First-principles data

Crystal, Space group, Case, Functional, Result
Cu1 In2 Se4, I-4, -, r2SCAN+rVV10, ΔR between polarizations at 633 nm 1 points; mean imaginary relative permittivity ε″ due to interband transitions in the 800–2500 nm range 5.1; mean absorption cross section per unit volume of a small sphere in water at wavelengths from 700 to 1350 nm 14.09 μm² per μm³; mean absorption cross section per unit volume of a small sphere in water at wavelengths from 400 to 700 nm 5.2 μm² per μm³
Nb1 O4 Ti1, Cmmm, -, r²SCAN, ΔR between polarizations at 633 nm 7 points; mean imaginary relative permittivity ε″ due to interband transitions in the 800–2500 nm range 3.8; mean absorption cross section per unit volume of a small sphere in water at wavelengths from 700 to 1350 nm 24.8 μm² per μm³; mean absorption cross section per unit volume of a small sphere in water at wavelengths from 400 to 700 nm 1.5 μm² per μm³
LaThN2, R-3m, -, r²SCAN, ΔR between polarizations at 633 nm 3 points
S1 Sc3 Se3, I4_132, -, r²SCAN, ΔR between polarizations at 633 nm 0 points; mean imaginary relative permittivity ε″ due to interband transitions in the 800–2500 nm range 3.6; mean absorption cross section per unit volume of a small sphere in water at wavelengths from 700 to 1350 nm 12.1 μm² per μm³; mean absorption cross section per unit volume of a small sphere in water at wavelengths from 400 to 700 nm 8.8 μm² per μm³
cubic BaVO3, -, -, r²SCAN, ΔR between polarizations at 633 nm 0 points; mean imaginary relative permittivity ε″ due to interband transitions in the 800–2500 nm range 0.1; mean absorption cross section per unit volume of a small sphere in water at wavelengths from 700 to 1350 nm 16.6 μm² per μm³; mean absorption cross section per unit volume of a small sphere in water at wavelengths from 400 to 700 nm 5.7 μm² per μm³
O8 Ta3 V1, Cm, -, r²SCAN, ΔR between polarizations at 633 nm 20 points; mean imaginary relative permittivity ε″ due to interband transitions in the 800–2500 nm range 5.4; mean absorption cross section per unit volume of a small sphere in water at wavelengths from 700 to 1350 nm 13.9 μm² per μm³; mean absorption cross section per unit volume of a small sphere in water at wavelengths from 400 to 700 nm 17.0 μm² per μm³
Br2 Ho2 S1, R-3m, -, r²SCAN, ΔR between polarizations at 633 nm 35 points
B12 Li1 Y1, Fm-3m, -, r²SCAN, ΔR between polarizations at 633 nm 0 points; mean imaginary relative permittivity ε″ due to interband transitions in the 800–2500 nm range 0.0; mean absorption cross section per unit volume of a small sphere in water at wavelengths from 700 to 1350 nm 0.165 μm² per μm³; mean absorption cross section per unit volume of a small sphere in water at wavelengths from 400 to 700 nm 3.9 μm² per μm³
Pr3 Sb1 Te2, C2/m, -, r2SCAN+rVV10, ΔR between polarizations at 633 nm 1 points; redness minus yellowness (a* − b*) 2.6
Sr2 Te6 Y3, C2/m, -, r2SCAN+rVV10, ΔR between polarizations at 633 nm 1 points; mean imaginary relative permittivity ε″ due to interband transitions in the 800–2500 nm range 0.7; mean absorption cross section per unit volume of a small sphere in water at wavelengths from 700 to 1350 nm 2.74 μm² per μm³; mean absorption cross section per unit volume of a small sphere in water at wavelengths from 400 to 700 nm 5.4 μm² per μm³
Sc8C3OS4, R-3m, "wavelength: 633, thickness: 10", GGA-PBEsol, ΔR between polarizations at 633 nm 4 points; mean absorption cross section per unit volume of a small sphere in water at wavelengths from 400 to 700 nm 12.5 μm² per μm³; mean absorption cross section per unit volume of a small sphere in water at wavelengths from 700 to 1350 nm 10.5 μm² per μm³; mean imaginary relative permittivity ε″ due to interband transitions in the 800–2500 nm range 1.8
La1 N5 Th4, I4/m, -, r²SCAN, ΔR between polarizations at 633 nm 1 points
O9 Sr2 Ta5, P4/mmm, -, r²SCAN, ΔR between polarizations at 633 nm 27 points; mean imaginary relative permittivity ε″ due to interband transitions in the 800–2500 nm range 7.0; mean absorption cross section per unit volume of a small sphere in water at wavelengths from 700 to 1350 nm 10.27 μm² per μm³; mean absorption cross section per unit volume of a small sphere in water at wavelengths from 400 to 700 nm 20.6 μm² per μm³
La2 N1 O1, R-3m, -, r²SCAN, ΔR between polarizations at 633 nm 3 points; mean imaginary relative permittivity ε″ due to interband transitions in the 800–2500 nm range 0.6; mean absorption cross section per unit volume of a small sphere in water at wavelengths from 700 to 1350 nm 39.0 μm² per μm³; mean absorption cross section per unit volume of a small sphere in water at wavelengths from 400 to 700 nm 14.4 μm² per μm³
ordered Zr0.75Ti0.25N, R-3m, -, r²SCAN, ΔR between polarizations at 633 nm 1 points; mean imaginary relative permittivity ε″ due to interband transitions in the 800–2500 nm range 11.2; mean absorption cross section per unit volume of a small sphere in water at wavelengths from 700 to 1350 nm 0.93 μm² per μm³; mean absorption cross section per unit volume of a small sphere in water at wavelengths from 400 to 700 nm 60.9 μm² per μm³
LiBa5Nb4O15, R-3m, -, r²SCAN, ΔR between polarizations at 633 nm 1 points; redness minus yellowness (a* − b*) 4.9
full-Heusler Co2FeAl, -, -, r²SCAN, ΔR between polarizations at 633 nm 0 points; mean imaginary relative permittivity ε″ due to interband transitions in the 800–2500 nm range 3.7; mean absorption cross section per unit volume of a small sphere in water at wavelengths from 700 to 1350 nm 6.7 μm² per μm³; mean absorption cross section per unit volume of a small sphere in water at wavelengths from 400 to 700 nm 11.6 μm² per μm³
Nb7 O21 Sr6, R-3, -, r2SCAN+rVV10, ΔR between polarizations at 633 nm 2 points